r²SCAN predicts that cleavage fracture on a (111) plane decorated with Be_Ir substitutional defects in cubic Ir (iridium) [Fm$\bar{3}$m] (3.91 Be per nm² or 1 per 4 primitive cells of the plane, neutral cell, cut between atomic planes 2.22 Å apart) has a cohesive stress at a rigid separation of 0.25 Å of 35.9 GPa, a cohesive stress at a rigid separation of 0.45 Å of 42.1 GPa, a cohesive stress at a rigid separation of 0.65 Å of 39.3 GPa, a cohesive stress at a rigid separation of 0.9 Å of 31.4 GPa, a cohesive stress at a rigid separation of 1.4 Å of 16.3 GPa and a cohesive stress at a rigid separation of 2.2 Å of 4.79 GPa. r²SCAN gives cleavage along the (110) plane of orthorhombic NiSi (nickel monosilicide) [Pnma] (MnP-type structure, axes b < a < c, a corrugated cut whose sides interlock by 0.40 Å, with Si outermost on both sides) (remark: this cut was chosen for its relaxed work, and a flat one may break fewer bonds) a cohesive stress at a rigid separation of 0.15 Å of 16.2 GPa, a cohesive stress at a rigid separation of 0.3 Å of 24.5 GPa, a cohesive stress at a rigid separation of 0.45 Å of 28.0 GPa, a cohesive stress at a rigid separation of 0.6 Å of 28.8 GPa, a cohesive stress at a rigid separation of 0.8 Å of 27.7 GPa and a cohesive stress at a rigid separation of 1.05 Å of 24.3 GPa. r²SCAN predicts that cleavage along the (101) plane of orthorhombic ZrSi$_2$ (zirconium disilicide) [Cmcm] (C49 structure, axes c < a < b, a cut that shares one atomic plane's atoms between the two sides, with Si outermost on one side and Zr and Si on the other) (remark: this cut was chosen for its relaxed work, and a flat one may break fewer bonds) has a cohesive stress at a rigid separation of 1.05 Å of 18.9 GPa, a cohesive stress at a rigid separation of 1.4 Å of 13.2 GPa, a cohesive stress at a rigid separation of 1.9 Å of 7.78 GPa, a cohesive stress at a rigid separation of 2.6 Å of 3.54 GPa and a cohesive stress at a rigid separation of 3.6 Å of 1.07 GPa. r²SCAN gives cleavage along the (01$\bar{1}$2) plane of hexagonal Ir-Al compound IrAl$_3$ [P6$_3$/mmc] (Na3As-type structure, cut between atomic planes 0.89 Å apart, with Ir and Al outermost on both sides) a cohesive stress at a rigid separation of 0.15 Å of 13.2 GPa, a cohesive stress at a rigid separation of 0.3 Å of 20.9 GPa, a cohesive stress at a rigid separation of 0.45 Å of 24.9 GPa, a cohesive stress at a rigid separation of 0.6 Å of 26.2 GPa, a cohesive stress at a rigid separation of 0.8 Å of 24.8 GPa and a cohesive stress at a rigid separation of 1.05 Å of 19.3 GPa.